We ran DD-r2SCAN on Ir incorporated on the Hf sublattice in monoclinic HfO2 in P21/c (energetically preferred configuration in each charge state) (remark: the supercell may bias an open shell's anisotropy; not checked against measurements) and found that its strain derivative of the formation energy in charge state 0 under tensile biaxial strain in the (001) plane is 92 meV/% and its strain derivative of the defect formation energy under uniaxial tension along [100], charge state 0 is -7 meV/%.